(10-10)-oriented trigonal BaMg<sub>2</sub>P<sub>2</sub> surface (space group No. 164), terminated by half a plane of Ba over MgP | r2SCAN+rVV10 | direction-averaged surface stress (tensile positive) -0.2 N/m